Computed values

PBEsol on r2SCAN geometries predicts that Ti on Si's site (2.6 Å into the amorphous SiO2 from the electrode's outer plane; nearest its centre are Ti at 0.0 Å, O at 1.8 Å and O at 1.8 Å) in a stack of amorphous SiO2 layer between (0001)-oriented ruthenium electrodes with an additional 1.1 oxygen atoms per square nanometre (remark: atoms' shifts narrowly missed their lab check; one small model of the interface) has an initial-state O 1s binding-energy shift caused by the defect (one atom 1.8 Å from the defect's centre, the 3rd highest in value of 3 sorts there) of -0.47 eV, an initial-state O 1s binding-energy shift caused by the defect (one atom 1.8 Å from the defect's centre, the 2nd highest in value of 3 sorts there) of -0.39 eV, an initial-state O 1s binding-energy shift caused by the defect (one atom 1.8 Å from the defect's centre, the highest in value of 3 sorts there) of 0.42 eV, an initial-state O 1s binding-energy shift caused by the defect (one atom 1.9 Å from the defect's centre) of 0.53 eV, an initial-state Ru 3d binding-energy shift caused by the defect (one atom 3.0 Å from the defect's centre) of -0.06 eV and an initial-state Ru 3d binding-energy shift caused by the defect (one atom 3.1 Å from the defect's centre) of -0.04 eV.

PBEsol on HSE06 geometries gives an O vacancy with added S (charge 0; 0.6 Å into the amorphous Al2O3 from the interface; nearest its centre are S at 0.0 Å, Al at 2.3 Å and Al at 2.3 Å) in a stack of bilayer of a-Al2O3 on top of a-InGa3Zn2O8 (remark: atoms' shifts narrowly missed their lab check; one small model of the interface; includes a wider rearrangement of the stack) an initial-state O 1s binding-energy shift caused by the defect (one atom 3.3 Å from the defect's centre) of 0.13 eV and an initial-state O 1s binding-energy shift caused by the defect (one atom 3.4 Å from the defect's centre) of 0.23 eV.

PBEsol on HSE06 geometries gives an O vacancy with added 2 H (charge +2; 0.4 Å into the amorphous In3GaZn2O8 from the interface; nearest its centre are H at 1.3 Å, O at 1.8 Å and Ga at 1.9 Å) in a stack of bilayer of a-HfO2 on top of a-In3GaZn2O8 (remark: atoms' shifts narrowly missed their lab check; one small model of the interface) an initial-state O 1s binding-energy shift caused by the defect (one atom 1.8 Å from the defect's centre) of 0.80 eV, an initial-state Ga 2p binding-energy shift caused by the defect (one atom 1.9 Å from the defect's centre) of 1.12 eV, an initial-state Hf 4f binding-energy shift caused by the defect (one atom 2.1 Å from the defect's centre) of 0.64 eV, an initial-state O 1s binding-energy shift caused by the defect (one atom 2.3 Å from the defect's centre) of 0.39 eV, an initial-state O 1s binding-energy shift caused by the defect (one atom 2.5 Å from the defect's centre) of 0.73 eV and an initial-state Zn 2p binding-energy shift caused by the defect (one atom 2.9 Å from the defect's centre) of 1.22 eV.

PBEsol on HSE06+D3(BJ) geometries predicts that an S vacancy (charge -1; spin moment 1 μB; 1.5 Å into the monolayer MoS2 from the interface; nearest its centre are Mo at 2.4 Å, Mo at 2.4 Å and Mo at 2.4 Å) in a stack of amorphous HfO2 film on a monolayer of MoS2 (remark: atoms' shifts narrowly missed their lab check; one small model of the interface) has an initial-state O 1s binding-energy shift caused by the defect (one atom 3.4 Å from the defect's centre) of -0.05 eV, an initial-state Mo 3d binding-energy shift caused by the defect (one atom 3.9 Å from the defect's centre) of -0.31 eV, an initial-state O 1s binding-energy shift caused by the defect (one atom 3.9 Å from the defect's centre) of -0.06 eV, an initial-state Mo 3d binding-energy shift caused by the defect (mean over 2 atoms 4.0 Å from the defect's centre) of -0.29 eV, an initial-state Hf 4f binding-energy shift caused by the defect (one atom 4.0 Å from the defect's centre) of -0.02 eV and an initial-state O 1s binding-energy shift caused by the defect (one atom 4.3 Å from the defect's centre) of -0.03 eV.

PBEsol on HSE06 geometries predicts that an O vacancy (charge 0; 0.2 Å into the amorphous InGaZnO4 from the interface; nearest its centre are Ga at 1.5 Å, Zn at 1.6 Å and Al at 2.2 Å) in a stack of bilayer of a-Al2O3 on top of a-InGaZnO4 (remark: atoms' shifts narrowly missed their lab check; one small model of the interface) has an initial-state O 1s binding-energy shift caused by the defect (one atom 2.7 Å from the defect's centre) of 0.18 eV, an initial-state O 1s binding-energy shift caused by the defect (one atom 2.8 Å from the defect's centre, the 3rd highest in value of 3 sorts there) of -0.34 eV, an initial-state O 1s binding-energy shift caused by the defect (one atom 2.8 Å from the defect's centre, the 2nd highest in value of 3 sorts there) of 0.02 eV, an initial-state O 1s binding-energy shift caused by the defect (one atom 2.8 Å from the defect's centre, the highest in value of 3 sorts there) of 0.10 eV, an initial-state O 1s binding-energy shift caused by the defect (one atom 2.9 Å from the defect's centre) of 0.40 eV and an initial-state Al 2p binding-energy shift caused by the defect (one atom 3.0 Å from the defect's centre) of -0.11 eV.

PBEsol on HSE06 geometries predicts that interstitial H (charge +1; 3.1 Å into the amorphous SiO2 from the interface; nearest its centre are H at 0.0 Å, O at 1.0 Å and Si at 2.3 Å) in a stack of nitrided SiO2/4H-SiC(11-20) (remark: atoms' shifts narrowly missed their lab check; one small model of the interface) has an initial-state O 1s binding-energy shift caused by the defect (one atom 3.4 Å from the defect's centre) of 1.19 eV, an initial-state O 1s binding-energy shift caused by the defect (one atom 3.5 Å from the defect's centre, the lower in value of 2 sorts there) of 0.44 eV and an initial-state O 1s binding-energy shift caused by the defect (one atom 3.5 Å from the defect's centre, the higher in value of 2 sorts there) of 1.23 eV.

PBEsol on HSE06 geometries predicts that an O vacancy (charge +1; spin moment 1 μB; 1.5 Å into the amorphous HfO2 from the SiO2/HfO2 interface nearest the channel's upper face; nearest its centre are Hf at 2.0 Å, Hf at 2.1 Å and Hf at 2.1 Å) in a stack of HfO2/SiO2 on Si(110) (remark: atoms' shifts narrowly missed their lab check; one small model of the interface) has an initial-state O 1s binding-energy shift caused by the defect (mean over 2 atoms 2.6 Å from the defect's centre) of 0.47 eV, an initial-state O 1s binding-energy shift caused by the defect (one atom 2.7 Å from the defect's centre) of 0.33 eV, an initial-state O 1s binding-energy shift caused by the defect (one atom 2.9 Å from the defect's centre, the lower in value of 2 sorts there) of 0.22 eV, an initial-state O 1s binding-energy shift caused by the defect (one atom 2.9 Å from the defect's centre, the higher in value of 2 sorts there) of 0.43 eV, an initial-state O 1s binding-energy shift caused by the defect (one atom 3.1 Å from the defect's centre) of 0.14 eV and an initial-state Si 2p binding-energy shift caused by the defect (one atom 3.5 Å from the defect's centre) of 0.29 eV.

PBEsol on HSE06 geometries predicts that an O vacancy (charge +2; 0.6 Å into the amorphous SiO2 from the interface; nearest its centre are O at 1.6 Å, Si at 1.8 Å and O at 1.9 Å) in a stack of m-HfO2(001)/a-SiO2 heterostructure (remark: atoms' shifts narrowly missed their lab check; one small model of the interface; atoms move off their sites) has an initial-state O 1s binding-energy shift caused by the defect (one atom 2.5 Å from the defect's centre) of 0.68 eV, an initial-state O 1s binding-energy shift caused by the defect (one atom 2.6 Å from the defect's centre) of 0.79 eV, an initial-state O 1s binding-energy shift caused by the defect (one atom 2.7 Å from the defect's centre) of 0.97 eV, an initial-state O 1s binding-energy shift caused by the defect (one atom 2.8 Å from the defect's centre) of 0.92 eV, an initial-state O 1s binding-energy shift caused by the defect (one atom 3.1 Å from the defect's centre, the lower in value of 2 sorts there) of 0.65 eV and an initial-state O 1s binding-energy shift caused by the defect (one atom 3.1 Å from the defect's centre, the higher in value of 2 sorts there) of 0.85 eV.

PBEsol on HSE06 geometries gives an O vacancy with added Cl (charge -1; 0.1 Å into the amorphous SiO2 from the interface; nearest its centre are Cl at 0.0 Å, Hf at 2.5 Å and Zr at 2.5 Å) in a stack of orthorhombic Hf0.5Zr0.5O2(100) on amorphous SiO2 (remark: atoms' shifts narrowly missed their lab check; one small model of the interface; the alloy is an ordered stand-in; includes a wider rearrangement of the stack; atoms move off their sites) an initial-state O 1s binding-energy shift caused by the defect (one atom 3.3 Å from the defect's centre) of -0.34 eV, an initial-state O 1s binding-energy shift caused by the defect (one atom 3.6 Å from the defect's centre) of -0.17 eV, an initial-state O 1s binding-energy shift caused by the defect (one atom 3.7 Å from the defect's centre, the lower in value of 2 sorts there) of -0.13 eV and an initial-state O 1s binding-energy shift caused by the defect (one atom 3.7 Å from the defect's centre, the higher in value of 2 sorts there) of -0.02 eV.

PBEsol on r2SCAN geometries gives Si on Hf's site (3.1 Å into the monoclinic HfO2(010) from the electrode's outer plane; nearest its centre are Si at 0.0 Å, O at 1.6 Å and O at 1.6 Å) in a stack of metal-insulator-metal stack of monoclinic (010) HfO2 with (001) TiN electrodes (remark: atoms' shifts narrowly missed their lab check; one small model of the interface; the stack has a lower, rebuilt form; includes a wider rearrangement of the stack) an initial-state O 1s binding-energy shift caused by the defect (one atom 3.4 Å from the defect's centre, the higher in value of 2 sorts there) of 0.37 eV, an initial-state Ti 2p binding-energy shift caused by the defect (one atom 3.5 Å from the defect's centre) of -0.08 eV and an initial-state Hf 4f binding-energy shift caused by the defect (one atom 3.5 Å from the defect's centre) of 0.29 eV.

PBEsol on HSE06 geometries predicts that an O vacancy with added H and F (charge +2; 0.3 Å into the amorphous InGaZnO4 from the interface; nearest its centre are F at 1.0 Å, Si at 1.4 Å and O at 1.6 Å) in a stack of bilayer of a-SiO2 on top of a-InGaZnO4 (remark: atoms' shifts narrowly missed their lab check; one small model of the interface; includes a wider rearrangement of the stack) has an initial-state O 1s binding-energy shift caused by the defect (one atom 2.9 Å from the defect's centre) of 0.27 eV, an initial-state O 1s binding-energy shift caused by the defect (one atom 3.0 Å from the defect's centre) of 0.78 eV, an initial-state Ga 2p binding-energy shift caused by the defect (one atom 3.1 Å from the defect's centre) of 0.34 eV, an initial-state In 3d binding-energy shift caused by the defect (one atom 3.1 Å from the defect's centre) of 0.74 eV, an initial-state O 1s binding-energy shift caused by the defect (mean over 2 atoms 3.4 Å from the defect's centre) of 0.42 eV and an initial-state O 1s binding-energy shift caused by the defect (mean over 2 atoms 3.7 Å from the defect's centre) of 0.41 eV.

PBEsol on HSE06 geometries gives a Si dangling bond (backed by two O and one Si) (charge 0; spin moment 1 μB; 1.4 Å into the amorphous SiO2 from the interface; nearest its centre are Si at 0.0 Å, O at 1.6 Å and O at 1.7 Å) in a stack of (111)Si/SiO2 structure (remark: atoms' shifts narrowly missed their lab check; one small model of the interface) an initial-state O 1s binding-energy shift caused by the defect (one atom 3.3 Å from the defect's centre) of 0.06 eV, an initial-state O 1s binding-energy shift caused by the defect (one atom 3.6 Å from the defect's centre) of 0.03 eV, an initial-state O 1s binding-energy shift caused by the defect (one atom 3.7 Å from the defect's centre) of 0.03 eV, an initial-state Si 2p binding-energy shift caused by the defect (one atom 3.7 Å from the defect's centre) of 0.02 eV, an initial-state Si 2p binding-energy shift caused by the defect (one atom 3.8 Å from the defect's centre) of 0.01 eV and an initial-state O 1s binding-energy shift caused by the defect (mean over 3 atoms 3.9 Å from the defect's centre) of 0.02 eV.

PBEsol on r2SCAN geometries predicts that interstitial F (2.5 Å into the orthorhombic Hf0.5Zr0.5O2 from the electrode's outer plane that the polarization points towards; nearest its centre are F at 0.0 Å, Zr at 2.1 Å and Zr at 2.1 Å) in a stack of o-phase Hf0.5Zr0.5O2 with W(001) top and bottom electrodes and 6.0 added O per nm² (remark: atoms' shifts narrowly missed their lab check; one small model of the interface; the stack has a lower, rebuilt form; includes a wider rearrangement of the stack) has an initial-state O 1s binding-energy shift caused by the defect (one atom 2.8 Å from the defect's centre, the higher in value of 2 sorts there) of 0.42 eV, an initial-state O 1s binding-energy shift caused by the defect (one atom 2.9 Å from the defect's centre) of -0.07 eV, an initial-state W 4f binding-energy shift caused by the defect (one atom 3.0 Å from the defect's centre) of 0.04 eV, an initial-state O 1s binding-energy shift caused by the defect (one atom 3.1 Å from the defect's centre) of 0.00 eV, an initial-state O 1s binding-energy shift caused by the defect (one atom 3.2 Å from the defect's centre) of -0.05 eV and an initial-state Hf 4f binding-energy shift caused by the defect (one atom 3.3 Å from the defect's centre) of -0.05 eV.

PBEsol on r2SCAN geometries predicts that an O vacancy (4.1 Å into the amorphous ZrO2 from the electrode's outer plane; nearest its centre are O at 1.4 Å, Zr at 1.7 Å and O at 1.9 Å) in a stack of amorphous ZrO2 between TiN(001) electrodes with 5.2 more O per nm² (remark: atoms' shifts narrowly missed their lab check; one small model of the interface; includes a wider rearrangement of the stack; atoms move off their sites; a lower structure may be missing) has an initial-state O 1s binding-energy shift caused by the defect (one atom 2.6 Å from the defect's centre, the lower in value of 2 sorts there) of 0.03 eV, an initial-state O 1s binding-energy shift caused by the defect (one atom 2.6 Å from the defect's centre, the higher in value of 2 sorts there) of 0.13 eV, an initial-state O 1s binding-energy shift caused by the defect (one atom 3.0 Å from the defect's centre) of -0.21 eV, an initial-state O 1s binding-energy shift caused by the defect (one atom 3.1 Å from the defect's centre, the lower in value of 2 sorts there) of -0.02 eV, an initial-state O 1s binding-energy shift caused by the defect (one atom 3.1 Å from the defect's centre, the higher in value of 2 sorts there) of 0.09 eV and an initial-state O 1s binding-energy shift caused by the defect (one atom 3.2 Å from the defect's centre) of -0.04 eV.

PBEsol on HSE06 geometries gives interstitial H (charge +1; at the interface; nearest its centre are H at 0.0 Å, O at 1.0 Å and In at 2.6 Å) in a stack of HfO2-covered, indium-terminated InP(001) (remark: atoms' shifts narrowly missed their lab check; one small model of the interface) an initial-state O 1s binding-energy shift caused by the defect (one atom 1.0 Å from the defect's centre) of 1.37 eV, an initial-state In 3d binding-energy shift caused by the defect (mean over 2 atoms 2.6 Å from the defect's centre) of 0.37 eV, an initial-state O 1s binding-energy shift caused by the defect (one atom 2.7 Å from the defect's centre) of 0.18 eV, an initial-state Hf 4f binding-energy shift caused by the defect (one atom 2.9 Å from the defect's centre) of 0.25 eV, an initial-state P 2p binding-energy shift caused by the defect (one atom 2.9 Å from the defect's centre) of 0.20 eV and an initial-state O 1s binding-energy shift caused by the defect (one atom 2.9 Å from the defect's centre) of 0.19 eV.

PBEsol on r2SCAN geometries predicts that an O vacancy (4.0 Å into the orthorhombic Hf0.5Zr0.5O2 from the electrode's outer plane that the polarization points away from; nearest its centre are Zr at 2.1 Å, Hf at 2.2 Å and Hf at 2.3 Å) in a stack of orthorhombic Hf0.5Zr0.5O2 between TiN(111) electrodes with 5.6 more O per nm² (remark: atoms' shifts narrowly missed their lab check; one small model of the interface; the oxide has a head-to-head domain wall) has an initial-state O 1s binding-energy shift caused by the defect (one atom 2.6 Å from the defect's centre) of 0.13 eV, an initial-state O 1s binding-energy shift caused by the defect (mean over 3 atoms 2.7 Å from the defect's centre) of 0.05 eV, an initial-state O 1s binding-energy shift caused by the defect (one atom 3.0 Å from the defect's centre) of 0.03 eV, an initial-state O 1s binding-energy shift caused by the defect (one atom 3.3 Å from the defect's centre) of 0.01 eV, an initial-state O 1s binding-energy shift caused by the defect (mean over 3 atoms 3.4 Å from the defect's centre) of -0.04 eV and an initial-state O 1s binding-energy shift caused by the defect (mean over 2 atoms 3.6 Å from the defect's centre) of 0.01 eV.

PBEsol on HSE06 geometries predicts that interstitial H (charge +1; 6.8 Å into the amorphous In3GaZn2O8 from the interface; nearest its centre are H at 0.0 Å, O at 1.0 Å and O at 1.7 Å) in a stack of bilayer of a-Al2O3 on top of a-In3GaZn2O8 (remark: atoms' shifts narrowly missed their lab check; one small model of the interface) has an initial-state O 1s binding-energy shift caused by the defect (one atom 1.0 Å from the defect's centre) of 1.74 eV, an initial-state O 1s binding-energy shift caused by the defect (one atom 1.7 Å from the defect's centre) of 0.51 eV, an initial-state Zn 2p binding-energy shift caused by the defect (one atom 2.4 Å from the defect's centre) of 0.67 eV, an initial-state In 3d binding-energy shift caused by the defect (one atom 2.5 Å from the defect's centre) of 0.49 eV, an initial-state O 1s binding-energy shift caused by the defect (one atom 2.6 Å from the defect's centre) of 0.19 eV and an initial-state O 1s binding-energy shift caused by the defect (one atom 2.7 Å from the defect's centre) of 0.37 eV.

PBEsol on r2SCAN geometries predicts that F on O's site (1.8 Å into the amorphous Al2O3 from the electrode's outer plane; nearest its centre are F at 0.0 Å, Al at 1.8 Å and W at 2.1 Å) in a stack of amorphous Al2O3 between W(110) electrodes with 6.2 more O per nm² (remark: atoms' shifts narrowly missed their lab check; one small model of the interface; the stack has a lower, rebuilt form; includes a wider rearrangement of the stack; atoms move off their sites) has an initial-state O 1s binding-energy shift caused by the defect (one atom 2.7 Å from the defect's centre, the lower in value of 2 sorts there) of -0.10 eV, an initial-state O 1s binding-energy shift caused by the defect (one atom 2.7 Å from the defect's centre, the higher in value of 2 sorts there) of 0.47 eV, an initial-state O 1s binding-energy shift caused by the defect (one atom 2.8 Å from the defect's centre) of 0.02 eV, an initial-state Al 2p binding-energy shift caused by the defect (one atom 2.9 Å from the defect's centre) of -0.13 eV, an initial-state W 4f binding-energy shift caused by the defect (one atom 3.0 Å from the defect's centre) of 0.07 eV and an initial-state W 4f binding-energy shift caused by the defect (one atom 3.1 Å from the defect's centre) of 0.00 eV.